First-principles data

With PBEsol, we obtain for orthorhombic Mn2FeCo intermetallic (space group No. 71) a spin polarization near the Fermi level of 33.80 % and a largest atomic spin magnetic moment of 2.127 Bohr magnetons. With PBEsol, we obtain for VN (space group Fm-3m) (on the lattice of NbN) (remark: doubtful) a spin polarization near the Fermi level of 20.78 %. With WC, we obtain for lacunar spinel V4AlS8 (space group No. 216) (remark: doubtful: the average over energy may be far from the value at the Fermi level itself, and can even change the other way) a spin polarization near the Fermi level of -14.66 %. With PBEsol, we obtain for tetragonal IrCo2CuAl2 intermetallic (space group No. 115) (remark: not the ground state) a spin polarization near the Fermi level of -44.92 % and a largest atomic spin magnetic moment of 1.166 Bohr magnetons. Calculations on V3S4Se2 (space group P-3m1) (+0.5% uniaxial strain along [11-20]) with PBE+D3(BJ) yield a spin polarization near the Fermi level of 0.61 %, a largest atomic spin magnetic moment of 0.431 Bohr magnetons, an E_strained − E_unstrained of 0.062 meV/atom and a uniaxial stress (+ tensile, − compressive) of 0.709 GPa. Calculations on Heusler VMn2Al with PBE (remark: doubtful: the average over energy may be far from the value at the Fermi level itself, and can even change the other way) yield a spin polarization near the Fermi level of -82.61 %. With r2SCAN, we obtain for monoclinic vanadium ruthenium nickel silicide (VRu2NiSi4) (space group No. 6) (on the lattice of HfRu2NiSi4) a spin polarization near the Fermi level of 22.28 % and a largest atomic spin magnetic moment of 1.574 Bohr magnetons. Calculations on tetragonal Fe2Pd3Ag3 intermetallic (space group No. 99) (on the lattice of Fe2Co3Ag3) with LAK (remark: doubtful) yield a spin polarization near the Fermi level of -60.46 %.